Calculated properties

(100) SrScP surface in P4/nmm, film 10.4 angstroms in thickness; r²SCAN; surface energy σ: 0.85 J/m²
(11-20) LaIrZn surface in P-6m2, film 4.3 angstroms in thickness; LDA (remark: doubtful: it includes the strain energy of another functional's geometry); surface energy σ: 1.03 J/m²
(100) Sc6Zr2O surface in C2/m, film 17.4 angstroms in thickness; LDA; electron work function: 3.54 eV
CaZrF6 (calcium hexafluorozirconate) in Cmme, strontium dopant on a calcium site, on 1 of 4 sublattice sites; r²SCAN; theoretical largest gap near E_F: 7.113 eV; theoretical HOMO-LUMO gap: 7.113 eV